Calculated properties

MACE-MPA-0 (machine-learned potential) run on HfZr7 (space group Immm) (remark: without LO-TO splitting) finished: top zone-centre optical mode = 135 cm⁻¹
DFT-r2SCAN run on Zr3VC2P2 (space group P-3m1) finished: average volume per atom = 14.6 A^3/atom